First-principles data

We ran DFT (PBEsol) on the scandium aluminum indium nitride Sc4AlInN6 (space group Cmmm) (remark: doubtful) and found that its direction-averaged hole mass mh (harmonic mean) is 0.354 m₀.